Formula & System & Functional & Remark & Result \\
\hline
Br in place of one Ti atom 2.2 Å below the Ti(0001) surface & - & rev-vdW-DF2 & magnetic, but relaxed without spin & h_Br above the clean-surface top atomic plane -2.46 Å; off-center displacement of Br 0.45 Å; d$_{min}$(Br–Ti) 2.58 Å; AIM atomic charge q_Br -1.17 e; largest shift in a host atom's position 0.65 Å \\
bromine replacing one silicon atom in the topmost atomic plane of the cobalt/silicon-terminated (100) surface of CoSi & off-site relaxation of Br & rev-vdW-DF2 & - & h_Br above the clean-surface top atomic plane 1.21 Å; off-center displacement of Br 1.54 Å; d$_{min}$(Br–Co) 2.39 Å; AIM atomic charge q_Br -0.38 e; largest shift in a host atom's position 0.11 Å \\
Br in place of one Rh atom 3.7 Å below the Rh(100) surface & - & rev-vdW-DF2 & - & h_Br above the clean-surface top atomic plane -3.51 Å; off-center displacement of Br 0.22 Å; d$_{min}$(Br–Rh) 2.63 Å; AIM atomic charge q_Br -0.10 e; largest shift in a host atom's position 0.10 Å \\